Simulation summary

Within PBE+D3(BJ), a two-dimensional structure of Hf3 Se5 Te1 (R3, No. 146) (N = 2 layers) (remark: doubtful) is found to have an electron affinity χ of 4.94 eV.
Bismuth incorporated on the tin sublattice (Bi$_{Sn}$) (site 2 of 3) in S2 Se4 Sn3 (P3m1, No. 156) (1/12 substitution) was studied in PET-MAD-S 1.6+D3(BJ) (machine-learned potential), where its energy of substitution equals 1.12 eV.
The (11$\bar{2}$0) surface of ordered ZnS$_{0.5}$Se$_{0.5}$ (P3m1, No. 156) (5.9 Å thick film) was studied in PBE, where its electron affinity χ equals 3.62 eV.
O8 Si3 Ti1 (Immm, No. 71) was studied in MACE-MPA-0+D3(BJ) (machine-learned potential), where its mean atomic volume equals 8.5 Å^3/atom.
ordered TaAs$_{0.5}$P$_{0.5}$ (Imm2, No. 44) was studied in PET-OMat-S (machine-learned potential), where its mean atomic volume equals 16.7 Å^3/atom.
Within PBE, Pt1 Si2 Ti1 (Pmn2$_{1}$, No. 31) is found to have a mean density of states in a window of roughly ±0.2 eV centred on E$_{F}$ of 0.425 states/eV per atom.
C1 Ge4 Si5 (R3m, No. 160) was studied in MACE-MPA-0 (machine-learned potential), where its bulk elastic modulus equals 79 GPa.
Within MACE-MPA-0 (machine-learned potential), oxygen incorporated on the nitrogen sublattice (O$_{N}$) in zinc blende AlN (1/27 substitution) is found to have an energy of substitution of -2.11 eV.
HfTiO4 (Pmc21) was studied in HSE06, where its calculated largest gap near E$_{F}$ equals 4.322 eV and its calculated energy gap between occupied and unoccupied states equals 4.322 eV. Experiment gives HfTiO4 (orthorhombic, Pbcn) an optical gap of 3.42 eV (film, annealed, indirect allowed transition, XPS Hf:Ti 0.38:0.62, optical absorption).
A neutral lithium interstitial defect (Li$_{i}$) in ordered InGa$_{0.5}$Al$_{0.5}$O$_{3}$ (P$\bar{6}$m2, No. 187) (30 atoms/cell) was studied in PBE+D3(BJ), where its calculated largest gap near E$_{F}$ equals 1.437 eV and its calculated energy gap between occupied and unoccupied states equals 0.000 eV.
B6 N5 P1 (P31m, No. 157) was studied in PBEsol, where its electron effective mass m* equals 0.40 m0.
Within PBE+D3(BJ), sulfur incorporated on the selenium sublattice (S$_{Se}$) (site 1 of 4) in Pt3 Se4 Te2 (P3m1, No. 156) (1/16 substitution) is found to have a mean density of states in a window of roughly ±0.4 eV centred on E$_{F}$ of 0.298 states/eV per atom.